Computed values

MoO2(NH2)* dissociation to MoO2* + NH2* on β-Mo2N(001) (Mo/N termination) by RPBE//rev-vdW-DF2 → transition-state energy relative to the adsorbed reactant 0.70 eV